SrMg2FeH8 (strontium magnesium iron hydride) (space group P-3m1), substitutional Ga on the Mg site, 1 in 6 by PBE -> a 4.444 Å, cell length c 6.641 Å, mean shortest interatomic distance from the doping site 1.737 Å, change in average atomic volume -0.972 %
W2S3Se (space group Pm) by PBE+D3(BJ) -> a 5.517 Å, unit cell dimension b 3.188 Å, cell length c 6.402 Å, theoretical density 8.352 g cm⁻³, nearest-neighbor distance averaged over all atoms 2.428 Å, lattice angle β of the conventional cell 106.6 degrees
Ga3AlAs2Sb2 (space group P3m1), substitutional Se on the Sb site (site 2 of 2), 1 in 8 by LDA -> a 4.112 Å, cell length c 13.55 Å, mean dopant-site bond length (CN = 4) 2.555 Å, change in average atomic volume -0.791 %
SiGe (space group Cm) by PBEsol -> a 7.840 Å, unit cell dimension b 7.837 Å, cell length c 6.786 Å
Al3BN4 (space group P-42m), under +2.4% of biaxial strain in the (001) plane by PBEsol -> a 4.296 Å, cell length c 4.095 Å
GaAl3O6 (gallium aluminum oxide) (space group R3) by PBE -> a 4.872 Å, cell length c 13.24 Å, theoretical density 4.513 g cm⁻³, nearest-neighbor distance averaged over all atoms 1.887 Å, average distance from Al to its 6 nearest neighbors 1.936 Å
BiRuO3 (space group R3c), Sn substituting for Bi, 1 in 6 by PBE -> a 5.783 Å, cell length c 12.63 Å, mean dopant-site bond length (CN = 6) 2.325 Å, change in average atomic volume -1.205 %
CuPt-ordered In2PAs by r2SCAN -> a 4.245 Å, cell length c 20.82 Å